First-principles data

1. Se$_{10}$Ta$_{4}$W (space group R3m): r²SCAN density of states within about 0.4 eV of the Fermi level 0.516 states/eV per atom
2. Al$_{3}$Ba$_{2}$In$_{5}$ (space group P-4m2): GGA-PBEsol (remark: doubtful) density of states within about 0.2 eV of the Fermi level 0.280 states/eV per atom
3. In$_{5}$Pd (space group P4/mmm), +0.75% uniaxial deformation along [110]: r²SCAN volume 25.2 Å³/atom
4. Ag$_{2}$LiSbSe$_{4}$ (space group P-42m): WC volume 33.2 Å³/atom
5. C$_{12}$H$_{10}$Cl$_{2}$HgN$_{2}$O$_{4}$ (space group P-1), P = 2 GPa: HSE12 calculated smallest direct gap 3.542 eV
6. CoNi$_{9}$Pt$_{2}$ (space group P-3m1), +1% equibiaxial strain in (0001), other strain components zero: HSE net magnetic moment 0.92 μB/atom
7. C$_{4}$H$_{10}$Cl$_{2}$N$_{10}$Zn (space group C2/c), P = 8 GPa: r²SCAN+rVV10 longest distance from Zn to its first shell of neighbours 1.957 Å, change in volume -19.95 %
8. Ag5Sn2 (space group P-1), -1.6% biaxial strain in the (010) plane: GGA-PBEsol density of states within about 0.2 eV of the Fermi level 0.311 states/eV per atom, energy relative to the unstrained cell 2.176 meV/atom, mean in-plane stress, positive in tension -1.086 GPa
9. Cu$_{2}$MgSe$_{4}$Si (space group I-42m): PET-OMAD-S (machine-learned potential) formation energy -0.52 eV/atom
10. LaSn$_{2}$SrZn$_{2}$ (space group P-3m1): PET-OMat-S (machine-learned potential) volume 27.8 Å³/atom
11. Al$_{5}$Mo (space group P321): r²SCAN-L density of states within about 0.4 eV of the Fermi level 0.231 states/eV per atom
12. BiHf (space group P2$_{1}$3): HSE12 volume 23.6 Å³/atom
13. Mg$_{2}$S$_{4}$Si (space group P-3m1), -2% uniaxial deformation along [11-20]: r²SCAN+D3(BJ) hole mass (harmonic mean over directions) 1.202 m_e
14. Bi$_{2}$CoCu$_{4}$Pt$_{5}$ (space group Cm): r²SCAN volume 15.7 Å³/atom
15. NiO$_{4}$Sr$_{3}$ (space group Pm-3m): PBEsol+U (remark: not the ground state) mean electron effective mass 0.20 m_e
16. Al$_{2}$CrFe$_{5}$ (space group I4/mmm): r²SCAN (remark: doubtful: it relaxed to a cell whose proportions differ from the given one's by over 8%) bulk modulus 153 GPa